DFT results

| crystal | space group | method | crystallographic density D_x [g/cm³] | cohesive energy (E_coh) [eV/atom] | total DOS at the Fermi energy [per eV per atom] |
|---|---|---|---|---|---|
| Ta2VCo3 | P63/mmc, no. 194 | r2SCAN meta-GGA | 12.61 | 5.98 | 0.865 |